DFT results

Task: estimate the DFT (r2SCAN) result for the (10-11) surface of Pt3P2 in R-3m (another cut).
Answer: surface energy σ 1.15 J m⁻²

Q: What does DFT-PBE give for F–Si–Si–H dimers at −2% strain?
A: The energy cost of strain and steric crowding is 0.14 eV per dimer and the E_ion is 5.36 eV.

Q: What does r²SCAN, with faces that PET-OMat relaxed and DFT didn't give for NpSbTe in P4/nmm (face: (0 0 1))?
A: The E_f of a 5 nm particle (ML-relaxed slabs, no DFT relaxation) is -1.044 eV atom⁻¹.

Task: estimate the DFT (r2SCAN) result for YRuIn in Pnma.
Answer: theoretical density 7.99 g/cm3, formation energy ΔEcp relative to the most competing phases 50 meV per atom, E_coh per atom 4.69 eV atom⁻¹ and total DOS at the Fermi energy 0.68 per eV per atom

Task: estimate the DFT (r2SCAN) result for La4N2S3 in Pnnm.
Answer: volume 23.9 Å³ per atom

Q: What does our DFT code (LDA) give for B impurity in strained Si(001) under Sb (ε = −2.3%, Δμ_Sb = −0.7 eV)?
A: The Δμ at which the surface clears is -0.853 eV, the mean surface stress is -0.277 N/m, the chemical-potential margin to the nearest phase boundary is 0.15 eV and the seg. energy is 0.323 eV.

Q: What does DFT (r2SCAN) give for YMgGeCl in P3m1?
A: The magnetic moment is 0.00 μB/atom.

Q: What does VASP (PBEsol with hybrid band edges) give for 4H-SiC with aluminum doping of 10^18.8 cm⁻³ for a growth temperature of 1800 °C and an anion share of 1?
A: The base-10 logarithm of the hole concentration per cm³ is 16.47, the acceptor level measured from the valence-band edge is 0.354 eV, the common logarithm of the compensating charge per cubic centimetre is 14.86 and the supersaturation of the dopant is -0.727 eV.